First-principles data

We ran MACE-MPA-0 (machine-learned potential) on Al₂ScTaO₇ (space group Cmmm) (remark: without LO-TO splitting) and found that its highest optical phonon frequency at Γ is 934 cm^-1.